Computed values

Formula & Space group & Functional & Shortest Li–Sb bond length [angstrom] & Shortest Li–Zr bond length [angstrom] & Shortest Zr–Ru bond length [angstrom] \\
\hline
LiRuSbZr & F-43m, cubic & r2SCAN & 2.78 & 2.78 & 2.78 \\